Formula & Symmetry & Functional & 300 K lattice-scattering resistivity in the basal plane [μΩ·cm] & Phonon-limited resistivity along the c axis at 300 K [μΩ·cm] & λ & Electron mean free path at 300 K [nm] \\
\hline
rhombohedral Au1 C1 Mo2 & R3m & r2SCAN & 48.28 & 74.92 & 0.868 & 2.074 \\
trigonal Ir1 Rh1 & P-3m1 & PBEsol & 10.39 & 6.837 & 0.519 & 4.901 \\
tetragonal B1 Co1 La1 N1 & P4/nmm & r2SCAN & 30.81 & 34.29 & 0.246 & 11.57 \\
hexagonal Pd4 V3 & P6/mmm & PBEsol & 31.86 & 23.95 & 0.533 & 3.992 \\